{"compound": "tetragonal Zr5Fe4Rh", "space_group": "P4/mmm, no. 123", "method": "DFT-HSE06", "density of states within about 0.2 eV of the Fermi level [states/eV per atom]": 0.626, "spin polarisation near the Fermi level [%]": -19.72, "largest spin moment on one atom [μB]": 2.686}
{"compound": "Ni2In2Bi", "space_group": "P3m1", "system": "(11-20) surface, 6.6 Å film", "method": "DFT-PBEsol", "density of states within about 0.2 eV of the Fermi level [states/eV per atom]": 0.504}
{"compound": "Pd4As", "space_group": "P-421c", "system": "(001) surface, 11.3 Å film", "method": "HSEsol", "density of states within about 0.2 eV of the Fermi level [states/eV per atom]": 0.416}
{"compound": "orthorhombic Ti3Ge (1 0 0) surface", "space_group": "Cmcm, no. 63", "system": "film thickness 9.0 Å", "method": "r2SCAN+SOC", "density of states within about 0.2 eV of the Fermi level [states/eV per atom]": 1.096}